HSE run on monoclinic HfO2, barium replacing hafnium neighboring the copper interstitial, charge +1, spin 1, about C1 symmetry, nucleus: Hf with 7 O at 2.03 to 2.37 Å, 3.35 Å from the atom with the most spin (remark: hardly checked against measurements for such a metal; the isotropic part lacks core polarization) finished: ¹⁷⁷Hf principal hyperfine coupling constant (smallest in magnitude) = -11.1 MHz, principal component of A(¹⁷⁷Hf) with the second-largest magnitude = -11.8 MHz, largest-magnitude principal value of the ¹⁷⁷Hf hyperfine tensor = -12.2 MHz